Calculated properties

r2SCAN run on 4H-CSi, magnesium-phosphorus pair (MgSi–PC), 4H polytype, -1 charge state, at the C site with 4 Si neighbors at 1.89 Å and the Si site with 4 C neighbors at 1.88–1.89 Å (remark: such values missed their lab check) finished: initial-state C 1s core-level binding-energy shift relative to the perfect crystal, averaged over 2 atoms 2.4 Å from the defect center = -1.67 eV, initial-state C 1s core-level binding energy shift relative to the pristine crystal for an atom 2.5 Å from the defect center = -1.62 eV, initial-state C 1s core-level binding-energy shift relative to the perfect crystal, averaged over 2 atoms 3.4 Å from the defect center = -0.28 eV, initial-state C 1s core-level binding energy shift relative to the pristine crystal for an atom 3.7 Å from the defect center = -0.19 eV